Computed values

compound  space group  system  method  energy of cleavage [J m-2]
BP  Fmm2  sheet, 5 layers  rev-vdW-DF2  0.27
monoclinic NbS2Cl2  C2/m  two-dimensional structure, 2-layer slab  PET-OMAD-S+D3(BJ) (machine-learned potential)  0.45
monoclinic CdZnBr4  C2/m  two-dimensional structure, 1-layer  PBE+D3(BJ)  0.21
TaSSe  P63mc  sheet, 3 layers  PBE+D3(BJ)  0.57
monoclinic ZrSnSe4  P2/m  two-dimensional structure, 2-layer slab  PBE+D3(BJ)  0.42
monoclinic InS  C2/m  two-dimensional structure, 3-layer slab  r²SCAN+D4  0.42
trigonal SnSSe  P3m1  two-dimensional structure, 2-layer slab  DFT-LDA  0.20
monoclinic W3S4Se2  Cm  two-dimensional structure, 1-layer  PBE+D3(BJ)  0.57
orthorhombic WMoSe4  Pmmn  two-dimensional structure, 2-layer slab  PBE+D3(BJ)  0.58
monoclinic NbWS4  Pm  two-dimensional structure, 2-layer slab  PBE+D3(BJ)  0.61
3R-ZnIn2S4  -  two-dimensional structure, 1-layer  r²SCAN+D3(BJ)  0.56
α-PbO  -  two-dimensional structure, 2-layer slab  vdW-DF-C09  0.45